Simulation summary

ScCuO₂ (P-42₁m, #113) by GAM → calculated E_gap 1.0 eV; vs observed: ScCuO2 (phase not stated): optical gap 3.3 eV
InAlS₃ (Cc, #9) by DFT-r2SCAN (remark: without LO-TO splitting) → ω_max(Γ) 495 1/cm
beta-BaZrP₂O₈ by DFT-HSE06 → calculated lowest direct bandgap 5.851 eV
ordered In₀.₇₅Ga₀.₂₅Sb (Pmm2, #25) by DFT-r2SCAN → cell volume per atom 34 Å3/atom
BeCd₄S₅ (I-4, #82), under 0.5 GPa pressure by DFT-HSE06 → calculated lowest direct bandgap 2.619 eV
Ti2Te (P63/mmc) by BEEF-vdW → cell volume per atom 20 Å3/atom
Ba₂AgAs (R-3m, #166) by DFT-PBEsol (remark: without LO-TO splitting) → ω_max(Γ) 127 1/cm
Be₄SO₃ (Amm2, #38) by DFT-PBEsol → bulk elastic modulus 152 GPa
In₂GaAsPSb (Cm, #8) by DFT-HSE06 → enthalpy of formation -0.3 eV/atom
Cu3As (Pm-3m) by DFT (LDA) → calculated E_gap 0.6 eV
fluorite-type PtAl2 (Fm-3m), +1.2% uniaxial strain along [111] by DFT-r2SCAN → frequency of the lowest Γ-point optical mode (negative values denote imaginary frequencies) 232.0 1/cm
NaCaYF₆ (P3, #143) by WC → average electron effective mass 0.58 mₑ